First-principles data

formula, symmetry, method, refractive index, linear birefringence, measured
hexagonal lanthanum oxysulfide, -, "r2SCAN, of the electrons alone, at long wavelengths", 2.206, 0.016, "refractive index = 2.2 (hexagonal, single crystal)"
tetragonal NaLuW2O8 (sodium lutetium tungstate), I-4, "r2SCAN, of the electrons alone, at long wavelengths", 1.966, 0.000, -
hexagonal InCl (indium(I) chloride), P63mc, "r2SCAN, of the electrons alone, at long wavelengths", 2.077, 0.396, -
Pr4Sc5Rh7O24, P21/c, "r2SCAN, of the electrons alone, at long wavelengths", 2.809, 0.279, -
Bi(BF4)F2, P1, "r2SCAN, of the electrons alone, at long wavelengths", 1.584, 0.108, -
monoclinic ordered Zr0.5Ti0.5S2, P2/m, "r2SCAN, of the electrons alone, at long wavelengths", 3.196, 1.290, -
rhombohedral Sr2PdTiO6, R-3, "r2SCAN, of the electrons alone, at long wavelengths", 2.431, 0.248, -
trigonal CuScSe2, P3m1, "r2SCAN, of the electrons alone, at long wavelengths", 3.251, 0.084, -
tetragonal BaAc2BeO5, I4/mcm, "PBEsol, of the electrons alone, at long wavelengths", 2.150, 0.068, -
pyrochlore dysprosium titanate, -, "r2SCAN, of the electrons alone, at long wavelengths", 2.329, 0.000, -
Ba2InNbO6, Fm-3m, "PBEsol, of the electrons alone, at long wavelengths", 2.228, 0.000, -
orthorhombic LaAuO3, Pnma, "r2SCAN, of the electrons alone, at long wavelengths", 2.377, 0.353, -
orthorhombic Mg6SbPN2, Imm2, "r2SCAN, of the electrons alone, at long wavelengths", 2.979, 0.013, -
monoclinic CH2N2, P21, "r2SCAN, of the electrons alone, at long wavelengths", 1.824, 0.757, -
Ca3Be3W2O12, Ia-3d, "r2SCAN, of the electrons alone, at long wavelengths", 2.047, 0.000, -
rhombohedral PbTa2V2O11, R-3m, "r2SCAN, of the electrons alone, at long wavelengths", 2.120, 0.094, -
ZnInGeN3, P21, "r2SCAN, of the electrons alone, at long wavelengths", 2.520, 0.039, -
Ca2PtTiO6, P21/c, "r2SCAN, of the electrons alone, at long wavelengths", 2.671, 0.167, -
monoclinic ordered Na0.5Li0.5B6C, Pm, "r2SCAN, of the electrons alone, at long wavelengths", 2.644, 0.448, -
cubic MgAl2S4 (magnesium thioaluminate), Fd-3m, "r2SCAN, of the electrons alone", 2.255, 0.000, -
hexagonal Rb2TiF6 (rubidium hexafluorotitanate), P63mc, "r2SCAN, of the electrons alone, at long wavelengths", 1.483, 0.016, -
monoclinic RbTaB2O6, Cm, "r2SCAN, of the electrons alone, at long wavelengths", 1.756, 0.058, -
Ca2AlVO6, R-3, "r2SCAN, of the electrons alone, at long wavelengths", 2.379, 0.008, -
cubic K3Sc2V3O12, Ia-3d, "r2SCAN, of the electrons alone, at long wavelengths", 1.942, 0.000, -